When the complex formed by the Al vacancy and a Hf dopant on an Al site in alpha-Al₂O₃ (charge -3, spin 1/2, about C1 symmetry, nucleus: O with 3 Al at 1.84 to 1.91 Å and 1 Hf at 2.11 Å, 2.11 Å from the atom with the most spin) is calculated with DFT-HSE06, the principal component of A(¹⁷O) with the smallest absolute value is 7.42 MHz, the ¹⁷O principal hyperfine coupling constant (middle by magnitude) is 8.56 MHz, the largest-magnitude principal value of the ¹⁷O hyperfine tensor is -9.09 MHz and the core-polarization contribution to the ¹⁷O isotropic hyperfine coupling constant is 2.88 MHz. When the complex formed by the Hf vacancy and a W dopant on a Hf site in monoclinic HfO₂ (space group #14) (charge -3, spin 1/2, about C1 symmetry, nucleus: O with 1 W at 1.81 Å and 1 Hf at 2.06 Å, 1.81 Å from the atom with the most spin) is calculated with DFT-HSE06, the principal component of A(¹⁷O) with the smallest absolute value is 2.48 MHz, the ¹⁷O principal hyperfine coupling constant (middle by magnitude) is -2.65 MHz, the largest-magnitude principal value of the ¹⁷O hyperfine tensor is 8.13 MHz and the core-polarization contribution to the ¹⁷O isotropic hyperfine coupling constant is -1.98 MHz. We ran DFT-HSE06 on the complex formed by the H interstitial and a Zn dopant on a Ga site in beta-Ga₂O₃ (space group #12) (charge +1, spin 1/2, on the Ga site with 4 O at a mean 1.84 Å, about C1 symmetry, nucleus: O with 3 Ga at 1.86 to 2.01 Å, 2.43 Å from the atom with the most spin) and found that its principal component of A(¹⁷O) with the smallest absolute value is -12.4 MHz, its ¹⁷O principal hyperfine coupling constant (middle by magnitude) is -12.5 MHz, its largest-magnitude principal value of the ¹⁷O hyperfine tensor is -116 MHz and its core-polarization contribution to the ¹⁷O isotropic hyperfine coupling constant is 29.4 MHz. When an Y dopant on a Zr site in monoclinic ZrO₂ (charge +1, spin 1, about C1 symmetry, nucleus: O with 3 Zr at 2.09 to 2.40 Å and 1 O at 2.26 Å, 2.68 Å from the atom with the most spin) is calculated with DFT-HSE06 (remark: a lower, rearranged state exists), the principal component of A(¹⁷O) with the smallest absolute value is -5.08 MHz, the ¹⁷O principal hyperfine coupling constant (middle by magnitude) is 10.7 MHz, the largest-magnitude principal value of the ¹⁷O hyperfine tensor is -107 MHz and the core-polarization contribution to the ¹⁷O isotropic hyperfine coupling constant is 37.8 MHz. When the complex formed by the H interstitial and an Al dopant on a Ti site in rutile TiO₂ (space group #136) (charge -1, spin 1/2, about C1 symmetry, nucleus: O with 3 Ti at 1.88 to 2.04 Å, 2.04 Å from the atom with the most spin) is calculated with DFT-HSE06, the principal component of A(¹⁷O) with the smallest absolute value is 0.58 MHz, the ¹⁷O principal hyperfine coupling constant (middle by magnitude) is 7.42 MHz, the largest-magnitude principal value of the ¹⁷O hyperfine tensor is 8.86 MHz and the core-polarization contribution to the ¹⁷O isotropic hyperfine coupling constant is -1.03 MHz. We ran DFT-HSE06 on C on O's site next to interstitial Li in α-quartz SiO2 (space group P3221) (charge 0, spin 1/2, about C1 symmetry, nucleus: O with 2 Si at 1.61 to 1.62 Å, 2.81 Å from the atom with the most spin) and found that its principal component of A(¹⁷O) with the smallest absolute value is -5.97 MHz, its ¹⁷O principal hyperfine coupling constant (middle by magnitude) is -6.03 MHz, its largest-magnitude principal value of the ¹⁷O hyperfine tensor is -17.5 MHz and its core-polarization contribution to the ¹⁷O isotropic hyperfine coupling constant is 2.81 MHz.